DFT results

MgCd2S3 (Cmc21)
functional: HSE06
total magnetic moment per atom: 0.00 Bohr magnetons per atom

ZnInON (Pca2_1, No. 29)
functional: HSE06
total magnetic moment per atom: 0.00 Bohr magnetons per atom

ThRu3B2 (P6/mmm)
functional: r2SCAN
total magnetic moment per atom: 0.00 Bohr magnetons per atom

Sc4C2I5 (C2/m)
functional: r2SCAN+rVV10
total magnetic moment per atom: 0.00 Bohr magnetons per atom

Ca16Ge16PN31 (C2, No. 5)
functional: r2SCANh
total magnetic moment per atom: 0.00 Bohr magnetons per atom

hcp dysprosium (P6_3/mmc, No. 194)
functional: r2SCAN
remark: 4f moments left out; the magnetic order is undecided
total magnetic moment per atom: 0.60 Bohr magnetons per atom
observed: saturation moment per atom = 10.2 μB (extrapolated to 0 K)

ordered Cd0.75Zn0.25O (Pmn2_1, No. 31)
functional: r2SCAN
total magnetic moment per atom: 0.00 Bohr magnetons per atom

LiMo3O8 (C2/m, No. 12)
functional: r2SCAN
total magnetic moment per atom: 0.00 Bohr magnetons per atom

Y12In11SbS36 (Pm, No. 6)
functional: HSE06+D3
total magnetic moment per atom: 0.00 Bohr magnetons per atom

In2GeSe4 (C2/m, No. 12)
functional: r2SCAN+rVV10
total magnetic moment per atom: 0.00 Bohr magnetons per atom

Ni7PdSi8 (P-1, No. 2)
functional: r2SCAN
total magnetic moment per atom: 0.00 Bohr magnetons per atom

Ni3O4 (Cmmm, No. 65)
functional: r2SCAN+U
total magnetic moment per atom: 0.00 Bohr magnetons per atom

Hf7Pd16PtSn8 (Fm-3m)
functional: r2SCAN
total magnetic moment per atom: 0.00 Bohr magnetons per atom

CaFeO2 (P-421m)
functional: HSE06
total magnetic moment per atom: 0.00 Bohr magnetons per atom

Na3GdI6 (C2, No. 5)
functional: r2SCAN
remark: the magnetic order is undecided
total magnetic moment per atom: 0.70 Bohr magnetons per atom

HfTa2 (I4/mmm, No. 139)
functional: r2SCAN
total magnetic moment per atom: 0.00 Bohr magnetons per atom

Sr3Al3N5 (P-1, No. 2)
functional: r2SCAN+rVV10
total magnetic moment per atom: 0.00 Bohr magnetons per atom

half-Heusler LiBeSb
functional: HSE06+D3
total magnetic moment per atom: 0.00 Bohr magnetons per atom

Ni3In (Pm-3m, No. 221)
functional: r2SCAN
total magnetic moment per atom: 0.23 Bohr magnetons per atom

Y16RhHf15O56 (R-3m)
functional: r2SCAN
remark: the magnetic order is undecided
total magnetic moment per atom: 0.01 Bohr magnetons per atom

Pt5Ge (Cmmm, No. 65)
functional: r2SCAN
total magnetic moment per atom: 0.00 Bohr magnetons per atom

Sc2In4O9 (P-3c1, No. 165)
functional: HSE06
total magnetic moment per atom: 0.00 Bohr magnetons per atom

Sc6CoBi2 (P-62m, No. 189)
functional: r2SCAN+rVV10
total magnetic moment per atom: 0.36 Bohr magnetons per atom

Fe5Al4Si (P4/mmm, No. 123)
functional: r2SCAN
remark: the magnetic order is undecided
total magnetic moment per atom: 0.27 Bohr magnetons per atom

Cd3V2O8 (cadmium orthovanadate) (Cmce, No. 64)
functional: r2SCAN
total magnetic moment per atom: 0.00 Bohr magnetons per atom

rhombohedral perovskite lanthanum gallate
functional: HSE06
total magnetic moment per atom: 0.00 Bohr magnetons per atom

Ni2Te4Br (Cmcm, No. 63)
functional: r2SCAN+rVV10
remark: the magnetic order is undecided
total magnetic moment per atom: 0.14 Bohr magnetons per atom

CoRu3 (P6_3/mmc, No. 194)
functional: r2SCAN
total magnetic moment per atom: 0.00 Bohr magnetons per atom

La8RuIr24Al15 (Cmm2)
functional: r2SCAN
remark: the magnetic order is undecided
total magnetic moment per atom: 0.01 Bohr magnetons per atom

Mo3Al2Si4 (C2)
functional: PBEsol
total magnetic moment per atom: 0.00 Bohr magnetons per atom

Ti2ZnAl (P4/mmm, No. 123)
functional: PBEsol
total magnetic moment per atom: 0.00 Bohr magnetons per atom

TiV2Si6 (C222)
functional: r2SCAN
total magnetic moment per atom: 0.00 Bohr magnetons per atom